Calculations on CeTiGe in I4/mmm with r2SCAN yield a magnetic moment per atom of 1.01 μ_B/atom.